DFT results

Pd(100) homoepitaxy under +2% strain at 400 K and a deposition rate of 0.5 ML/s by PBE hop and exchange barriers with kinetic Monte Carlo => fraction of atoms intermixed into the seed by exchange 0.0 %
Au on Pd(100), at 320 K and 0.05 ML/s by PBE hop and exchange barriers with kinetic Monte Carlo => fraction of atoms intermixed into the seed by exchange 0.0 %